First-principles data

r2SCAN+SOC gives the neutral palladium self-interstitial (Pdᵢ) in Ti₂PdN (space group No. 194) (32-atom cell) a density of states within about 0.4 eV of the Fermi level of 0.687 states/eV per atom. PBEsol predicts that a neutral titanium vacancy defect (Vac(Ti)) (site 3 of 5) in ordered Zr₀.₂₅Ti₁.₇₅C (space group No. 6) (36-atom cell) has a density of states within about 0.4 eV of the Fermi level of 0.651 states/eV per atom. r2SCAN+SOC gives the neutral zinc self-interstitial (Znᵢ) in Sc₂Au₂Zn₃ (space group No. 12) (28-atom cell) a density of states within about 0.4 eV of the Fermi level of 0.452 states/eV per atom. HSE06 gives a neutral nickel vacancy defect (Vac(Ni)) (site 2 of 2) in Pd₂Ni₂AgIn₅ (space group No. 156) (30-atom cell) a density of states within about 0.4 eV of the Fermi level of 0.330 states/eV per atom. r2SCAN+SOC gives PtBiS (space group No. 198) a density of states within about 0.4 eV of the Fermi level of 0.438 states/eV per atom. LDA gives AgCu₄Zn₈ (space group No. 12) a density of states within about 0.4 eV of the Fermi level of 0.205 states/eV per atom. PBEsol gives aluminum on the tin site (Al(Sn)) (next to 4 Ag and 8 Cu) in Ag₃Cu₃Sn₂ (space group No. 99) (1 in 8) a density of states within about 0.4 eV of the Fermi level of 0.271 states/eV per atom. r2SCAN predicts that La₂Pd₄AgSb₃ (space group No. 115) has a density of states within about 0.4 eV of the Fermi level of 0.396 states/eV per atom. r2SCAN+D3(BJ) predicts that bromine on the sulfur site (Br(S)) (site 2 of 3) in PtTa₂S₆ (space group No. 12) (1 in 18) has a density of states within about 0.4 eV of the Fermi level of 0.134 states/eV per atom. HSE06 predicts that a neutral H interstitial in Ti2RuAl3 (space group P63/mmc) (36-atom cell) has a density of states within about 0.4 eV of the Fermi level of 0.565 states/eV per atom. HSE06 predicts that a neutral tungsten vacancy defect (Vac(W)) in WCrB (space group No. 62) (24-atom cell) has a density of states within about 0.4 eV of the Fermi level of 0.372 states/eV per atom. HSE06 predicts that Y₄C₅ (space group No. 55) (remark: doubtful: the cell's symmetry or starting geometry may have kept it from a lower structure) has a density of states within about 0.4 eV of the Fermi level of 0.281 states/eV per atom.